DFT results

* RuO2 in P42/mnm, uniaxial [001] strain of +1%, laterally clamped: optB88-vdW lowest optical phonon at the zone centre (negative if imaginary) 169.8 cm⁻¹
* V2MnCoP2 in R3m: MACE-MPA-0 (machine-learned potential) lowest optical phonon at the zone centre (negative if imaginary) 99.70 cm⁻¹
* Fe3Co2Cu7 in P-4m2, at 16 GPa: DFT-PBEsol lattice constant a 3.507 Å, lattice constant c 10.26 Å, density 9.609 g/cm³, mean distance to the nearest neighbour 2.425 Å, shortest distance from Co to its first shell of neighbours 2.401 Å, longest distance from Co to its first shell of neighbours 2.480 Å
* TeBr2 in P42/mnm: rev-vdW-DF2 theoretical smallest direct gap 0.641 eV
* HfZr2Nb2N5 in R3m, at 16 GPa: DFT-r2SCAN lattice constant a 3.132 Å, lattice constant c 38.33 Å, density 9.434 g/cm³, mean distance to the nearest neighbour 2.202 Å, shortest distance from Hf to its first shell of neighbours 2.188 Å, longest distance from Hf to its first shell of neighbours 2.211 Å
* rock-salt AlP in Fm-3m: SCAN volume 15.9 Å³/atom
* TiWAl in P-6m2: DFT-PBEsol volume 15.6 Å³/atom
* Li4VO4 in I-4: DFT (LDA) net magnetic moment 0.11 μB/atom
* La2YAlO6 in P-6m2: mBJ mean electron effective mass 0.96 m_e
* 8H-SiC, under biaxial strain of +1.5% in the (10-10) plane: DFT-PBEsol lattice constant c 20.45 Å, density 3.137 g/cm³, mean distance to the nearest neighbour 1.892 Å, shortest distance from Si to its first shell of neighbours 1.891 Å, longest distance from Si to its first shell of neighbours 1.918 Å, strain normal to the (10-10) plane -0.501 %; vs measured: unstrained SiC (4H, P63mc): density = 3.239 g/cm³ (298 K, from lattice parameters); unstrained SiC (8H, P63mc): a = 3.079, c = 20.147 Å
* Sn2SSe3 in P2/m, (001) in-plane biaxial strain of +3.6%, no out-of-plane cell relaxation: PBE+D3(BJ) hole mass (harmonic mean over directions) 0.529 m_e, energy relative to the unstrained cell 25.06 meV/atom, mean in-plane stress, positive in tension 4.171 GPa
* LaPt2GeAs in Pmm2: MS2 density of states within about 0.2 eV of the Fermi level 0.508 states/eV per atom
* Pb2SeTe in R-3m: DFT-PBE formation energy -0.49 eV/atom
* AlBN2 in P3m1, -3% uniaxial strain along [11-20], other dimensions held: DFT-PBE theoretical band gap 3.87 eV
* La2MoSbSe2 in P-4m2, at 3 GPa: AM05 density of states within about 0.2 eV of the Fermi level 0.818 states/eV per atom
* HfTaNbN3 in Imm2, at 8 GPa: DFT-PBEsol longest distance from Hf to its first shell of neighbours 2.185 Å, change in volume -2.470 %
* SnGe3Se2S2 in Pm, (001) in-plane biaxial strain of +3%, no out-of-plane cell relaxation: rev-vdW-DF2 hole mass (harmonic mean over directions) 0.644 m_e, energy relative to the unstrained cell 10.53 meV/atom, mean in-plane stress, positive in tension 2.367 GPa
* CuHgO2 in P3m1: RPBE formation energy -0.05 eV/atom
* TaSeS in P-6m2: DFT-r2SCAN theoretical band gap 0.00 eV; vs measured: TaSeS (phase not stated): band gap = 0 eV (a metal, no gap)
* CoNi7Al8 in Pmmm: MACE-MPA-0 (machine-learned potential) volume 12.0 Å³/atom
* Mn3Co3GaGe in P4mm: DFT (LDA) density of states within about 0.2 eV of the Fermi level 0.928 states/eV per atom, spin polarisation near the Fermi level 4.68 %, largest spin moment on one atom 2.560 μB
* SrBaHf2O6 in Fm-3m: MACE-MPA-0 (machine-learned potential) volume 14.5 Å³/atom
* Na2LaNdO4 in I-4m2, +3% uniaxial strain along [110]: DFT-PBEsol lattice constant a 4.791 Å, lattice constant c 10.86 Å, density 5.239 g/cm³, mean distance to the nearest neighbour 2.387 Å, shortest distance from O to its first shell of neighbours 2.336 Å, longest distance from O to its first shell of neighbours 2.425 Å
* SiSn in R3m, under biaxial strain of -0.5% in the (0001) plane: GFN1-xTB (tight binding) volume 27.0 Å³/atom
* Al2SeS, sheet, +1% biaxial strain in its plane: DFT-r2SCAN (remark: without LO-TO splitting) highest zone-center phonon frequency 474 cm-1
* LiNiNbO4 in P4322: PBE+U formation energy -2.41 eV/atom
* TaSi4C5 in R3m: DFT-PBE density of states within about 0.2 eV of the Fermi level 0.244 states/eV per atom
* MnBi2S4, 2D form: DFT-PBE largest spin moment on one atom 4.356 μB
* Mg3CoF8 in Cmmm, under biaxial strain of -1% in the (100) plane: DFT-PBEsol volume 10.9 Å³/atom
* gamma-InSe in R3m: optB88-vdW lowest optical phonon at the zone centre (negative if imaginary) 44.02 cm⁻¹
* Pd3AgCu2Sn2 in Pm: MACE-MPA-0 (machine-learned potential) shear modulus (Hill average) 28.63 GPa, Young's modulus (Hill average) 78.70 GPa, Poisson's ratio (Hill average) 0.374, longitudinal speed of sound in a polycrystal 3.761 km/s, transverse speed of sound in a polycrystal 1.685 km/s, elastic Debye temperature 223.2 K
* LiVF3 in R-3, under biaxial strain of -3% in the (0001) plane: DFT-PBEsol theoretical smallest direct gap 1.969 eV